[r2SCAN+rVV10] titanite-type CaSi2O5: cohesive energy E_coh = 6.45 eV per atom
[DFT-PBEsol] trigonal Li2ZrF6: a-axis length = 4.978 Å, lattice parameter c = 4.638 Å; vs expt.: a = 4.98, c = 4.66 Å
[DD-RSH-CAM with spin-orbit coupling] defect stannite HgIn2Te4, r2SCAN+rVV10 optimized structure: calculated minimum direct band gap = 1.07 eV; vs expt.: band gap 0.9 eV (defect stannite, single crystal, 300 K, direct, E perpendicular to c, electroreflectance)
[DFT-PBEsol] EuPO4 [P21/c]: elastic stiffness constant C33 = 172 GPa, elastic stiffness constant C44 = 50.9 GPa, elastic stiffness constant C66 = 48.0 GPa